Simulation summary

r²SCAN gives Tb2RuGe2 (space group C2/m, #12) a Tb 5d PDOS at EF (states/eV/Tb atom) of 0.73, a Ru 4d PDOS at EF (states/eV/Ru atom) of 0.66, a Ge 4s PDOS at EF (states/eV/Ge atom) of 0.018 and a Ge 4p PDOS at EF (states/eV/Ge atom) of 0.23.
r²SCAN gives Sr2RhIr3Si4 (space group P-4m2) a Sr 4d PDOS at EF (states/eV/Sr atom) of 0.36, a Rh 4d PDOS at EF (states/eV/Rh atom) of 0.24, an Ir 5d PDOS at EF (states/eV/Ir atom) of 0.42 and a Si 3p PDOS at EF (states/eV/Si atom) of 0.34.
r²SCAN predicts that Hf2ZnGa (space group Amm2, #38) has a Hf 5d PDOS at EF (states/eV/Hf atom) of 0.99, a Zn 3d PDOS at EF (states/eV/Zn atom) of 0.027, a Ga 4s PDOS at EF (states/eV/Ga atom) of 0.011 and a Ga 4p PDOS at EF (states/eV/Ga atom) of 0.20.
r²SCAN gives Hf2ZrSb (space group Cmcm) a Hf 5d PDOS at EF (states/eV/Hf atom) of 0.84, a Zr 4d PDOS at EF (states/eV/Zr atom) of 1.12, a Sb 5s PDOS at EF (states/eV/Sb atom) of 0.016 and a Sb 5p PDOS at EF (states/eV/Sb atom) of 0.11.
r²SCAN+rVV10 gives BaRuSi (space group Cmcm, #63) a Ba 5d PDOS at EF (states/eV/Ba atom) of 0.64, a Ru 4d PDOS at EF (states/eV/Ru atom) of 0.52 and a Si 3p PDOS at EF (states/eV/Si atom) of 0.33.
r²SCAN predicts that FeCo3Zn2 (space group Cmmm, #65) has a Fe 3d PDOS at EF (states/eV/Fe atom) of 0.18, a Co 3d PDOS at EF (states/eV/Co atom) of 0.96 and a Zn 3d PDOS at EF (states/eV/Zn atom) of 0.029.
r²SCAN gives MgZn4Bi (space group F-43m, #216) a Zn 3d PDOS at EF (states/eV/Zn atom) of 0.008, a Bi 6s PDOS at EF (states/eV/Bi atom) of 0.008 and a Bi 6p PDOS at EF (states/eV/Bi atom) of 0.34.
r²SCAN predicts that La6Ag2Au (space group P-3m1, #164) has a La 5d PDOS at EF (states/eV/La atom) of 0.99, a La 4f PDOS at EF (states/eV/La atom) of 0.13, an Ag 4d PDOS at EF (states/eV/Ag atom) of 0.065 and an Au 5d PDOS at EF (states/eV/Au atom) of 0.067.
r²SCAN predicts that MgCoRhGa (space group F-43m, #216) has a Co 3d PDOS at EF (states/eV/Co atom) of 0.39, a Rh 4d PDOS at EF (states/eV/Rh atom) of 0.22, a Ga 4s PDOS at EF (states/eV/Ga atom) of 0.035 and a Ga 4p PDOS at EF (states/eV/Ga atom) of 0.24.
r²SCAN gives HfRh4 (space group I4/m, #87) a Hf 5d PDOS at EF (states/eV/Hf atom) of 0.21 and a Rh 4d PDOS at EF (states/eV/Rh atom) of 0.80.
r²SCAN predicts that Zr10AlSnSb4 (space group I422, #97) has a Zr 4d PDOS at EF (states/eV/Zr atom) of 0.82, an Al 3p PDOS at EF (states/eV/Al atom) of 0.10, a Sn 5s PDOS at EF (states/eV/Sn atom) of 0.005, a Sn 5p PDOS at EF (states/eV/Sn atom) of 0.10, a Sb 5s PDOS at EF (states/eV/Sb atom) of 0.009 and a Sb 5p PDOS at EF (states/eV/Sb atom) of 0.076.
r²SCAN predicts that ThRhAl (space group P-62m, #189) has a Th 6d PDOS at EF (states/eV/Th atom) of 0.60, a Th 5f PDOS at EF (states/eV/Th atom) of 0.23, a Rh 4d PDOS at EF (states/eV/Rh atom) of 0.26 and an Al 3p PDOS at EF (states/eV/Al atom) of 0.40.
r²SCAN predicts that Ti3NbPd12 (space group P4/mmm, #123) has a Ti 3d PDOS at EF (states/eV/Ti atom) of 1.57, a Nb 4d PDOS at EF (states/eV/Nb atom) of 2.10 and a Pd 4d PDOS at EF (states/eV/Pd atom) of 0.15.
r²SCAN predicts that Ca2Ag3Zn (space group Cm) has a Ca 3d PDOS at EF (states/eV/Ca atom) of 0.43, an Ag 4d PDOS at EF (states/eV/Ag atom) of 0.029 and a Zn 3d PDOS at EF (states/eV/Zn atom) of 0.005.
r²SCAN gives Ni5Ga6 (space group Immm, #71) a Ni 3d PDOS at EF (states/eV/Ni atom) of 0.51, a Ga 4s PDOS at EF (states/eV/Ga atom) of 0.039 and a Ga 4p PDOS at EF (states/eV/Ga atom) of 0.23.
r²SCAN gives Sr2Pd4GaSi3 (space group P-4m2, #115) a Sr 4d PDOS at EF (states/eV/Sr atom) of 0.49, a Pd 4d PDOS at EF (states/eV/Pd atom) of 0.26, a Ga 4s PDOS at EF (states/eV/Ga atom) of 0.045, a Ga 4p PDOS at EF (states/eV/Ga atom) of 0.54 and a Si 3p PDOS at EF (states/eV/Si atom) of 0.57.
r²SCAN gives Tb2InGe2 (space group P4/mbm) a Tb 5d PDOS at EF (states/eV/Tb atom) of 0.52, an In 5s PDOS at EF (states/eV/In atom) of 0.26, an In 5p PDOS at EF (states/eV/In atom) of 0.21, a Ge 4s PDOS at EF (states/eV/Ge atom) of 0.067 and a Ge 4p PDOS at EF (states/eV/Ge atom) of 0.21.
r²SCAN gives YbB12 (space group Fm-3m, #225) an Yb 5d PDOS at EF (states/eV/Yb atom) of 0.049, an Yb 4f PDOS at EF (states/eV/Yb atom) of 2.83 and a B 2p PDOS at EF (states/eV/B atom) of 0.039.
r²SCAN predicts that AgIn6Ga3 (space group P21/c) has an Ag 4d PDOS at EF (states/eV/Ag atom) of 0.052, an In 5s PDOS at EF (states/eV/In atom) of 0.11, an In 5p PDOS at EF (states/eV/In atom) of 0.31, a Ga 4s PDOS at EF (states/eV/Ga atom) of 0.094 and a Ga 4p PDOS at EF (states/eV/Ga atom) of 0.29.
r²SCAN gives CaPt3Si (space group I4mm, #107) a Ca 3d PDOS at EF (states/eV/Ca atom) of 0.14, a Pt 5d PDOS at EF (states/eV/Pt atom) of 0.12 and a Si 3p PDOS at EF (states/eV/Si atom) of 0.28.
r²SCAN predicts that ScHfGa2 (space group Amm2, #38) has a Sc 3d PDOS at EF (states/eV/Sc atom) of 0.87, a Hf 5d PDOS at EF (states/eV/Hf atom) of 1.02, a Ga 4s PDOS at EF (states/eV/Ga atom) of 0.007 and a Ga 4p PDOS at EF (states/eV/Ga atom) of 0.22.
r²SCAN predicts that Ca5AuIn4 (space group P4/mmm, #123) has a Ca 3d PDOS at EF (states/eV/Ca atom) of 0.36, an Au 5d PDOS at EF (states/eV/Au atom) of 0.043, an In 5s PDOS at EF (states/eV/In atom) of 0.046 and an In 5p PDOS at EF (states/eV/In atom) of 0.47.
r²SCAN predicts that Sc2GaAl (space group Pmma, #51) has a Sc 3d PDOS at EF (states/eV/Sc atom) of 0.57, a Ga 4s PDOS at EF (states/eV/Ga atom) of 0.036, a Ga 4p PDOS at EF (states/eV/Ga atom) of 0.12 and an Al 3p PDOS at EF (states/eV/Al atom) of 0.10.
r²SCAN gives YbCrSb3 (space group Pbcm, #57) an Yb 5d PDOS at EF (states/eV/Yb atom) of 0.16, an Yb 4f PDOS at EF (states/eV/Yb atom) of 0.63, a Cr 3d PDOS at EF (states/eV/Cr atom) of 0.58, a Sb 5s PDOS at EF (states/eV/Sb atom) of 0.026 and a Sb 5p PDOS at EF (states/eV/Sb atom) of 0.22.
r²SCAN+rVV10 gives La2AuSb (space group Cmcm, #63) a La 5d PDOS at EF (states/eV/La atom) of 0.85, a La 4f PDOS at EF (states/eV/La atom) of 0.078, an Au 5d PDOS at EF (states/eV/Au atom) of 0.047, a Sb 5s PDOS at EF (states/eV/Sb atom) of 0.007 and a Sb 5p PDOS at EF (states/eV/Sb atom) of 0.10.
r²SCAN gives Ti2Cu2GeSiAs2 (space group P-4m2, #115) an As 4p PDOS at EF (states/eV/As atom) of 0.11.
r²SCAN predicts that Ni3Pt2 (space group I4/mmm, #139) has a Ni 3d PDOS at EF (states/eV/Ni atom) of 1.19 and a Pt 5d PDOS at EF (states/eV/Pt atom) of 0.66.
r²SCAN+U predicts that Ni2P5O16 (space group P2/c, #13) has a Ni 3d PDOS at EF (states/eV/Ni atom) of 0.43, a P 3p PDOS at EF (states/eV/P atom) of 0.010 and an O 2p PDOS at EF (states/eV/O atom) of 0.16.
r²SCAN gives Ni3Zn2Ge (space group P-3m1) a Ni 3d PDOS at EF (states/eV/Ni atom) of 0.61, a Zn 3d PDOS at EF (states/eV/Zn atom) of 0.011, a Ge 4s PDOS at EF (states/eV/Ge atom) of 0.059 and a Ge 4p PDOS at EF (states/eV/Ge atom) of 0.40.
r²SCAN predicts that UNiAs2 (space group P4/nmm, #129) has a U 6d PDOS at EF (states/eV/U atom) of 0.23, a U 5f PDOS at EF (states/eV/U atom) of 1.13, a Ni 3d PDOS at EF (states/eV/Ni atom) of 0.53, an As 4s PDOS at EF (states/eV/As atom) of 0.010 and an As 4p PDOS at EF (states/eV/As atom) of 0.18.
r²SCAN predicts that ScZr2Al (space group I4/mmm, #139) has a Sc 3d PDOS at EF (states/eV/Sc atom) of 0.58, a Zr 4d PDOS at EF (states/eV/Zr atom) of 1.05 and an Al 3p PDOS at EF (states/eV/Al atom) of 0.31.
r²SCAN gives NiPt12Ga3 (space group P4/mmm, #123) a Ni 3d PDOS at EF (states/eV/Ni atom) of 2.06, a Pt 5d PDOS at EF (states/eV/Pt atom) of 0.89, a Ga 4s PDOS at EF (states/eV/Ga atom) of 0.098 and a Ga 4p PDOS at EF (states/eV/Ga atom) of 0.11.